Hg₂CdTeSe₂ (Cmc2₁, #36) / HSE06 + SOC / undoped Seebeck coefficient (a, 300 K): -430 μV/K / undoped Seebeck coefficient (a, 600 K): -215 μV/K / undoped Seebeck coefficient (a, 900 K): -153 μV/K / undoped Seebeck coefficient (b, 300 K): -419 μV/K / undoped Seebeck coefficient (b, 600 K): -213 μV/K / undoped Seebeck coefficient (b, 900 K): -152 μV/K
Ag₃CrO₄F (P4̄3m, #215) / r2SCAN / mean on site force constant (Ag): 41 N/m / mean on site force constant (Cr): 892 N/m / mean on site force constant (O): 233 N/m / mean on site force constant (F): 45 N/m
LaAgO₂ (P6₃/mmc, #194), calculated at 600 K / r2SCAN / cubic forces at classical thermal displacements percent of harmonic: 28 / four phonon percent of heat carrying phonons scattering: 23 / tunnelling percent of conductivity: 4
YFeW2O8 (P-1), at 600 K / r²SCAN+U / frequency below which heat is carried (50%): 55 cm-1 / frequency below which heat is carried (90%): 363 cm-1